crystal	symmetry	system	functional	remark	surface energy γ [J m-2]
Ho3PON4 (100) surface	I4/mcm	Ho-terminated, with 2 N beneath	r²SCAN	The ionisation energy lies outside the usual range, so it may be wrong	1.9
MgLa2O4 (010) surface	Cmce	O-terminated, with La beneath	r²SCAN	-	1.1
Cu2HgSiSe4	I-42m	(101) surface, ending in half a plane of Hg over Se	r²SCAN	-	0.4
Pd2BaSb2 (100) surface	P4/nmm	Pd2BaSb2-terminated, with Pd2BaSb2 beneath	r²SCAN	-	0.7